{"compound": "amorphous In-Ga-Zn-O (In:Ga:Zn = 3:2:1)", "system": "In atom (bonded to 5 O; 3.48 Å from the defect) at an O vacancy holding one H (charge -1; as H on metal; the missing O was bonded to 2 In, 1 Ga and 1 Zn; nearest metals Ga at 2.1 Å, In at 2.1 Å, Zn at 2.4 Å, In at 2.5 Å and In at 3.6 Å)", "method": "r2SCAN meta-GGA", "remark": "not checked against measurements; a learned potential made the glass; metals trap two of the electrons, and in HSE06 such forms are almost never as stable as charge +1; includes a lasting rearrangement of the glass; without the cell's charged background, about 0.2 eV higher per unit of positive charge; with the core hole its sign may differ", "initial-state indium 1s core-electron binding energy minus its mean value in the film without defects [eV]": -0.13, "In 1s binding energy shift in the initial-state approximation, relative to the same atom without the defect [eV]": -0.23}
{"compound": "gas-phase reaction e + CBr2I → CBr2 + I⁺ + 2e", "method": "CCSD(T)//ωB97X-D3(BJ)", "remark": "not checked against measurements", "0 K thermochemical limit for the reaction [eV]": 11.90}
{"compound": "Co_Al at the Σ5(310)[001] STGB in RuAl (CsCl structure)", "system": "1.18 solute atoms per nm²", "method": "LDA + Landauer transport", "remark": "the same calculation in r2SCAN missed its lab check on pure metals' clean boundaries; the functionals differ widely on the added resistance; what a magnetic solute adds depends strongly on the functional; may not be converged", "ΔγGB (specific resistance change from the clean GB) [fΩ m²]": -0.010, "Sharvin-corrected specific resistance [fΩ m²]": 2.21, "average electron reflection coefficient [%]": 74.4, "Landauer–Büttiker conductance per unit area [×10¹⁵ S/m²]": 0.3367}
{"compound": "HfO2 (amorphous)", "system": "one Ar atom, at one cell's lowest site, centred 0.94 Å from the nearest atom of the undisturbed glass, closest contact Ar to O 2.66 Å", "method": "PBE0-D3(BJ) on r2SCAN+rVV10 geometries", "remark": "not checked against measurements; a learned potential made the glass; bonds of the glass change", "dissolution energy (referenced to the free gas, negative if favorable) [eV]": 2.08}